{"compound": "SiO₂(101) (α-cristobalite, 4.9 single silanols/nm²)", "system": "band of the umbrella of CH3 bonded to O (3 modes per cell) at the reacting site before the step O-Hf(OMe)3* → O-HfH(OMe)2* + H2C=O (earlier: Hf(OMe)4 monomer binds at O-H and loses OMe as MeOH), 1.6 nm² supercell", "method": "r2SCAN+rVV10", "remark": "such values missed their lab check in r2SCAN+rVV10", "lowest harmonic frequency in the band [cm^-1]": 1466, "highest harmonic normal-mode frequency within the band [cm^-1]": 1473}
{"compound": "amorphous Si3N4 with 4.3 F and 4.3 NH per nm²", "system": "band of the Si-F stretch of F bonded to Si (the higher in wavenumber of 2 such; one mode per cell), 1.2 nm² cell", "method": "PBEsol", "remark": "such values missed their lab check in r2SCAN+rVV10; one small patch, and a learned potential made the glass", "harmonic frequency [cm^-1]": 911}
{"compound": "amorphous InGaZnO4 (cooled at 270 K/ps)", "system": "hydroxyl's O at interstitial H (charge +1)", "method": "r2SCAN with a full core hole", "remark": "such values missed their lab check; a learned potential made the glass; some sites include a lasting rearrangement of the glass", "mean O K-edge absorption onset over the 6 sites bonded to 1 In, 1 Ga and 1 Zn (cross-section threshold 0.25 Mb, 1 eV broadening, calibrated to the measured ZnO peak) [eV]": 533.79, "O K-edge absorption onset averaged over the 6 sites bonded to 1 In and 2 Zn (0.25 Mb threshold, 1 eV broadening, calibrated to the measured ZnO peak) [eV]": 533.42, "36-site mean of the normalised first moment M_1/M_0 of the O K-edge XAS (528–548 eV integration window, 1 eV broadening, calibrated against the measured ZnO peak) [eV]": 539.41, "normalized first moment of the O K-edge XAS over 528–548 eV (1 eV broadening, energy axis aligned to the experimental ZnO peak, lowest of 36 sites) [eV]": 538.82, "spectral centre of mass of the O K-edge absorption (528 to 548 eV, 1 eV smearing, calibrated using the measured peak of ZnO, maximum among 36 sites) [eV]": 539.99, "1σ(E_centroid) for O K-edge XAS over 36 sites [eV]": 0.28}
{"compound": "β-Ga₂O₃", "system": "complex of a nitrogen atom occupying an oxygen lattice site and a zirconium atom occupying a gallium lattice site (N(O)–Zr(Ga)), charge 0, on the O site with 4 Ga at 1.87 to 2.07 Å and the Ga site with 6 O at 1.94 to 2.07 Å, atom: Ga with 5 O at 1.93 to 2.25 Å and 1 N at 1.95 Å, 2.0 Å from the defect", "method": "r2SCAN", "Ga Bader charge q (ground state) [e]": 1.94, "change in Ga Bader charge relative to the perfect crystal [e]": -0.06}